Computed values

r2SCAN meta-GGA gives an O atom (bonded to 2 In and 1 Ga; 2.56 Å from the defect) at an O vacancy (charge 0; the missing O was bonded to 1 In and 3 Ga; nearest metals In at 1.5 Å, Ga at 1.6 Å, Ga at 2.7 Å, Ga at 2.7 Å and Ga at 3.1 Å) in amorphous ternary oxide containing indium and gallium in a mole ratio of 1 to 1 (remark: such values missed their lab check; a learned potential made the glass; includes a lasting rearrangement of the glass) a quadrupole coupling C_Q of ¹⁷O of 5.81 MHz and a field-gradient asymmetry η of 0.06. r2SCAN ΔSCF predicts that an In atom (neighbours O at 2.03, 2.17, 2.26 and 2.32 Å; H at 1.76 Å; nearest metal Zn at 3.38 Å; 1.76 Å from the defect) at an O vacancy holding one H (charge -1; as H on metal; the missing O was bonded to 2 In, 1 Ga and 1 Zn; nearest metals In at 2.0 Å, Zn at 2.0 Å, Ga at 2.5 Å, In at 2.6 Å and Zn at 3.1 Å) in amorphous In-Ga-Zn oxide (In:Ga:Zn = 1:3:6) (remark: not checked against measurements; a learned potential made the glass; the structure isn't a minimum in HSE06; metals trap two of the electrons, and in HSE06 such forms are almost never as stable as charge +1; includes a lasting rearrangement of the glass; without the cell's charged background, about 0.2 eV higher per unit of positive charge) has a core-level In 3d binding-energy shift (relative to its element's mean in the defect-free film) of 0.12 eV. r2SCAN meta-GGA gives Zn-substituted polar orthorhombic ZrO2 with Zn on 9.38% of cation sites and 4.69% of the O sites vacant to compensate it (fully relaxed (zero stress), one Zr29Zn3O61 SQS realization, single ferroelectric domain, Voigt axes 1 ∥ long lattice vector and 3 ∥ P counted from fluorite) (remark: not checked against measurements) an elastic constant C11 of 314 GPa, an elastic constant C22 of 337 GPa, an elastic constant C33 of 348 GPa, an elastic constant C23 of 133 GPa, an elastic constant C13 of 113 GPa and an elastic constant C12 of 128 GPa. r2SCAN+rVV10 gives a free-standing (110) slab of polar orthorhombic (Pca21) Hf0.5Zr0.5O2 with 10 cation layers (P ∥ c, alternating Hf/Zr planes, unpassivated) (remark: not checked against measurements) a spacing between cation layers 1 and 2 (counted from the surface, mean of both faces) of 1.301 Å, a spacing between cation layers 2 and 3 (counted from the surface, mean of both faces) of 2.218 Å, a spacing between cation layers 3 and 4 (counted from the surface, mean of both faces) of 1.498 Å, a spacing between cation layers 4 and 5 (counted from the surface, mean of both faces) of 2.101 Å and a spacing between cation layers 5 and 6 (counted from the surface, mean of both faces) of 1.542 Å. r2SCAN meta-GGA gives the Mg_Al-H_i associate in α-Al2O3 (defect charge of 0) a Bader charge of O (one atom 1.4 Å from the defect's centre) of -1.55 e, a Bader charge of O (one atom 1.6 Å from the defect's centre) of -1.64 e, a Bader charge of O (mean over 2 atoms 2.1 Å from the defect's centre) of -1.65 e, a Bader charge of Al (mean over 2 atoms 2.5 Å from the defect's centre) of 2.51 e, a Bader charge of O (one atom 2.5 Å from the defect's centre) of -1.66 e and a Bader charge of O (one atom 2.6 Å from the defect's centre) of -1.67 e. CCSD(T)//PBE0-D3(BJ) gives the gas-phase reaction PH2(NHMe) → PH + MeNH2 (remark: not checked against measurements) a reaction enthalpy at 298 K of 201.0 kJ/mol. optB88-vdW//r2SCAN+rVV10 gives the reaction Co(CO)3(NO) → Co(CO)2(NO)* + CO on amorphous Si3N4 with surface densities of 4.3 NH2 and 4.3 NH per nm² (1.16 nm² surface unit cell) (remark: r2SCAN+rVV10 missed its lab check on barriers; its edge-sharing tetrahedra may be unusually reactive; one patch of a glass that a learned potential made; the slab has a lower form) a transition-state energy (relative to the separated reactants) of 0.39 eV. B2GP-PLYP-D3(BJ)//ωB97X-D3(BJ) predicts that the gas-phase dissociation Hf(NMe2)2(OiPr) → Hf(NMe2)2 + OiPr (remark: not checked against measurements) has a bond dissociation energy at 0 K of 5.12 eV. ωB97M(2)//PBE0-D3(BJ) gives the gas-phase reaction Ca(dmap)2 + H2O → Ca(OH)(dmap) + Hdmap (dmap: 1-dimethylamino-2-propoxo) (remark: not checked against measurements; the saddle lies below the separated products; the reactants first form a complex; the barrier from the reactants' complex may be much higher) an activation enthalpy at 298 K (one step, from separated reactants) of -93.9 kJ/mol. PBEsol ΔSCF on r2SCAN+rVV10 geometries gives a C atom (in C8H21HfO4; bonded to 2 H, O and C; C-O 1.42 Å, C-C 1.51 Å; one of 3 alike) of reacted Hf(OEt)4 (turned into C8H21HfO4 (with H from the slab, on O)) on α-cristobalite SiO2(101) surface with 4.9 single silanol groups per nm² (surface concentration Γ = 0.61 nm⁻²) (remark: its lab check passed, but had no case like this; other products may be lower) a core-level C 1s binding energy (from the vacuum level of the adsorbate-free surface, calibrated to one measured line) of 291.31 eV. HSE06 on r2SCAN geometries predicts that an O atom (bonded to 1 In, 1 Ga and 2 Zn; 3.23 Å from the defect) at interstitial H (charge -1; as a hydroxyl; nearest metals Ga at 2.4 Å, Ga at 2.5 Å, Zn at 2.8 Å, Ga at 2.9 Å and Ga at 3.1 Å) in amorphous InGaZnO4 (remark: such values missed their lab check; a learned potential made the glass; metals trap two of the electrons, and in HSE06 such forms are almost never as stable as charge +1) has a quadrupole coupling C_Q of ¹⁷O of 2.13 MHz. LAK on r2SCAN geometries predicts that an O atom (bonded to 4 In; 3.86 Å from the defect) at an O vacancy holding one H (charge +1; as H on metal; the missing O was bonded to 3 In and 1 Zn; nearest metals In at 2.1 Å, In at 2.2 Å, Zn at 2.4 Å, In at 2.8 Å and In at 3.4 Å) in amorphous 10:1:1 indium-gallium-zinc oxide (remark: such values missed their lab check; a learned potential made the glass) has a quadrupole coupling C_Q of ¹⁷O of 1.61 MHz. transition-state theory on optB88-vdW//r2SCAN+rVV10 predicts that dicarbonyl(cyclopentadienyl)cobalt adsorbed on a full inhibitor layer of acetylacetone (enol) (bound by Hacac → C5H7O2* + ½ H2; 2.5 per nm²), less one molecule per cell, on bare Ru(0001) surface (1.57 nm² surface unit cell) (remark: not checked against measurements; with estimated vibrations) has a Arrhenius activation energy of molecular desorption (250 °C) of 0.79 eV, a log10 of the rate constant of molecular desorption in s⁻¹ (150 °C) of 7.8, a log10 of the rate constant of molecular desorption in s⁻¹ (250 °C) of 9.6 and a log10 of the rate constant of molecular desorption in s⁻¹ (350 °C) of 10.8. r2SCAN+rVV10 on rescaled rev-vdW-DF2 geometries predicts that subsurface interstitial H under the Al/Ir-terminated IrAl(110) surface (the most weakly bound atom of an adsorbed layer of 9.8 H atoms/nm² (5 per cell), with the others left on the surface, most stable site up to 2.15 Å deep) (remark: the same calculation in rev-vdW-DF2 missed its lab check on pure metals) has an energy relative to H on the surface of 1.37 eV. DD-r2SCAN predicts that the V_Ti-H_i associate in anatase TiO2 (No. 141) (minimum-energy configuration at every charge state) (remark: not checked against measurements) has a lowest principal value of the elastic dipole (positive if it expands the crystal) (charge -3, Fermi level at the valence band top) of -1.2 eV, a middle principal value of the elastic dipole (positive if it expands the crystal) (charge -3, Fermi level at the valence band top) of 11.3 eV and a highest principal value of the elastic dipole (positive if it expands the crystal) (charge -3, Fermi level at the valence band top) of 12.8 eV. transition-state theory on rev-vdW-DF2//r2SCAN+rVV10 predicts that the reaction O-GaMe2* → O-Ga(CH2)* + CH4 (hydrogen transfer between ligands; following O-H* + GaMe3 → O-GaMe2* + CH4; the grafted Ga is bonded to one O and one OH of the surface) on hydroxylated β-Ga2O3(010) surface (5.8 terminal OH nm⁻², 5.8 bridging OH nm⁻²) (surface cell area 1.37 nm²) (remark: not checked against measurements; a lower path may exist; other bonds change too) has a log10 of the rate constant of crossing the barrier in s⁻¹ (100 °C) of -18.9, a log10 of the rate constant of crossing the barrier in s⁻¹ (200 °C) of -12.1, a log10 of the rate constant of crossing the barrier in s⁻¹ (300 °C) of -7.7 and a log10 of the rate constant of crossing the barrier in s⁻¹ (400 °C) of -4.6.